First-principles data

When the gas-phase reaction AlH2Br → AlBr + H2 is calculated with transition-state theory on ωB97M(2)//PBE0-D3(BJ) with Lindemann falloff (remark: the same calculation in ωB97M-V missed its lab check on main-group rates; the program warned about an electronic state), the log10 of the rate coefficient in s⁻¹ at 300 °C with N2 as bath gas at 100 Pa is -18.0.
We ran HSE06 on r²SCAN+rVV10 geometries on a 5-layer stack of MoS2 in AbA CaC AbA CaC AcA stacking (stacking sequence read from the bottom up, capital letters denote anions) (remark: not checked against measurements) and found that its change in average atomic-site electrostatic potential from layer 1 to layer 2 (numbered from the bottom up) is 56.4 mV, its change in average atomic-site electrostatic potential from layer 2 to layer 3 (numbered from the bottom up) is -49.8 mV, its change in average atomic-site electrostatic potential from layer 3 to layer 4 (numbered from the bottom up) is 49.6 mV and its change in average atomic-site electrostatic potential from layer 4 to layer 5 (numbered from the bottom up) is -6.7 mV.
When a free-standing [111] NW (diameter 0.8 nm) of elemental rhodium (Rh) in Fm-3m, no. 225 (24 atoms per unit cell) is calculated with PBEsol on rescaled r²SCAN geometries (remark: this method missed its lab check on elements' work functions), the work function is 4.44 eV.
We ran DFT (r2SCAN) on surface V_Si on TiSi(001) (FeB prototype, Si/Ti termination) (unreconstructed surface, lowest-energy termination) (remark: this method missed its lab check on pure metals' adatoms; may include the magnetism of the slab's underside; uses lower magnetic states in which it wasn't relaxed; this ideal face wouldn't be stable in equilibrium) and found that its migration energy along [010] is 2.13 eV, its activation energy for diffusion along [010] (formation + migration), stoichiometric crystal at 300 °C is 3.61 eV, its hopping barrier across [010] is 2.69 eV and its diffusion activation energy Q = E_f + Em across [010], stoichiometric crystal at 300 °C is 4.17 eV.
We ran CCSD(T)//PBE0-D3(BJ) on the gas-phase reaction CrO2(NMe2)2 → CrO2H(NMe2) + MeN=CH2 (remark: not checked against measurements) and found that its reaction enthalpy ΔHr at T = 298 K is 137.9 kJ/mol.
When SiCl4* dissociation to SiCl3* + Cl* at the (110) surface of molybdenum is calculated with optB88-vdW//rev-vdW-DF2 (remark: not checked against measurements), the reaction energy at infinite separation of the adsorbed species is -2.73 eV.
When an O atom (bonded to 1 Ga and 2 Zn; 2.55 Å from the defect) at interstitial H (charge -1; as H on metal; nearest metals Zn at 1.7 Å, Zn at 1.7 Å, Zn at 2.6 Å, Zn at 2.8 Å and Zn at 3.3 Å) in amorphous InGaZnO4 is calculated with LAK on r²SCAN geometries (remark: such values missed their lab check; a learned potential made the glass; usually not the lowest form at this charge; includes a lasting rearrangement of the glass), the C_Q(¹⁷O) is 5.57 MHz.
When 3C-SiC (F-43m) with Al on 6.25% of the Si sites (3.0×10²¹ cm⁻³) (periodic array of neutral dopants, at the undoped r2SCAN lattice, no spin-orbit coupling) is calculated with LAK on r²SCAN geometries (remark: not checked against measurements), the height of the valence-band maximum (VBM) above the Fermi energy is 0.216 eV and the distance of the Fermi level below the bottom of the conduction band is 2.336 eV.
When a free-standing (001) slab of polar orthorhombic (Pca21) HfO2 with 6 cation layers (polar c axis, 1 H2O adsorbed on each surface per 26 Å² cell, surfaces labeled by the as-cut polarization) is calculated with r²SCAN on r²SCAN+rVV10 geometries (remark: not checked against measurements; the film left that phase as it relaxed, and what it became depends on the search), the surface excess energy per unit area relative to the parent crystal and gaseous H2O at 0 K, averaged over both sides is 0.781 J m-2 and the E_form from bulk monoclinic P21/c and free molecular H2O at 0 K is 274.4 meV per cation.
When the dipolar dissociation (DD) channel e⁻ + SeOBr → Br⁻ + [SeO]⁺ + e⁻ (gas phase) is calculated with CCSD(T)//ωB97X-D3(BJ) (remark: not checked against measurements), the thermochemical reaction threshold ΔE(0 K) is 8.34 eV.
We ran r²SCAN+rVV10//rev-vdW-DF2 on the reaction Rh(acac)(CO)2(g) + AlI3(g) + 1/2 H2(g) → RhAl(s) + CH3CCC(CH3)O(g) + 2 CO(g) + 3/2 I2(g) + H2O(g) (acac: acetylacetonate) (remark: this method missed its lab check, putting depositions too far uphill) and found that its ΔEel for the reaction is 4.14 eV, its thermodynamic driving force as ΔG of reaction at 200 °C, each gas at 1 bar is 1.80 eV, its thermodynamic driving force as ΔG of reaction at 300 °C, each gas at 1 bar is 1.34 eV and its thermodynamic driving force as ΔG of reaction at 400 °C, each gas at 1 bar is 0.88 eV.
We ran scalar-relativistic Hartree-Fock on an isolated pair of neutral Li and Mo atoms (lowest electronic state found, relative to the separate atoms) (remark: not checked against measurements) and found that its interaction energy ΔE_int at 1.4 Å is 8.199 eV, its interaction energy ΔE_int at 1.5 Å is 6.078 eV, its interaction energy ΔE_int at 1.6 Å is 4.573 eV, its interaction energy ΔE_int at 1.8 Å is 2.628 eV, its interaction energy ΔE_int at 2 Å is 1.468 eV and its interaction energy ΔE_int at 2.2 Å is 0.752 eV.